With PBE0-D3(BJ)//ωB97X-D3(BJ), we obtain for the electron-attachment-induced fragmentation of vapor-phase ZrHCl2 into ZrCl2⁻ and neutral H (remark: not checked against measurements) a 0 K thermochemical threshold energy of 1.69 eV.
Calculations on the gas-phase dissociative electron attachment e⁻ + Si(OEt)2 → Si(OEt)⁻ + OEt with ωB97M-V//ωB97X-D3(BJ) (remark: not checked against measurements; a structure keeps a stray imaginary mode) yield a 0 K thermochemical threshold energy of 4.42 eV.
With r²SCAN-D4//ωB97X-D3(BJ), we obtain for the fragmentation of an isolated RhCl(CO) molecule into RhCl⁻ and CO upon electron attachment (remark: not checked against measurements; a ground state's spin is unsure) a 0 K thermochemical threshold energy of 0.73 eV.
With r²SCAN-D4//ωB97X-D3(BJ), we obtain for the gas-phase dissociative electron attachment e⁻ + Al(OMe)3 → Al(OMe)2⁻ + OCH3 (remark: not checked against measurements) a 0 K thermochemical threshold energy of 3.25 eV.
With CCSD(T)//ωB97X-D3(BJ), we obtain for the O⁻ + Te(OH)⁺ ion-pair channel of gas-phase TeO(OH) under electron impact (remark: not checked against measurements) a 0 K thermochemical threshold energy of 11.03 eV.
With ωB97M-V//ωB97X-D3(BJ), we obtain for the gas-phase dissociative electron attachment e⁻ + AlMeCl → AlCl⁻ + CH3 (remark: not checked against measurements) a 0 K thermochemical threshold energy of 1.32 eV.
With ωB97M-V//ωB97X-D3(BJ), we obtain for the gas-phase ion-pair formation e⁻ + Sn(allyl)Me3 → SnMe3⁺ + allyl⁻ + e⁻ (remark: not checked against measurements) a 0 K thermochemical threshold energy of 8.16 eV.
Calculations on the gas-phase dissociative electron attachment e⁻ + GeH3(SMe) → GeH3⁻ + SMe with ωB97M-V//ωB97X-D3(BJ) (remark: not checked against measurements) yield a 0 K thermochemical threshold energy of 1.48 eV.
With B2GP-PLYP-D3(BJ)//ωB97X-D3(BJ), we obtain for the gas-phase ion-pair formation e⁻ + SbEtCl2 → SbEtCl⁺ + Cl⁻ + e⁻ (remark: not checked against measurements) a 0 K thermochemical threshold energy of 7.74 eV.
Calculations on the gas-phase dissociative ionization e⁻ + BF3(NCMe) → BF3 + MeCN⁺ + 2 e⁻ (NCMe: acetonitrile) with PBE0-D3(BJ)//ωB97X-D3(BJ) (remark: not checked against measurements) yield a 0 K thermochemical threshold energy of 12.12 eV.
Calculations on the gas-phase dissociative electron attachment e⁻ + TeH(tBu) → TeH + tBu⁻ with ωB97M-V//ωB97X-D3(BJ) (remark: not checked against measurements) yield a 0 K thermochemical threshold energy of 2.09 eV.
Calculations on the gas-phase dissociative electron attachment e⁻ + Pd(allyl)(NH2) → Pd(allyl) + NH2⁻ with ωB97M-V//ωB97X-D3(BJ) (remark: not checked against measurements; unsure, as CCSD(T) disagrees) yield a 0 K thermochemical threshold energy of 2.06 eV.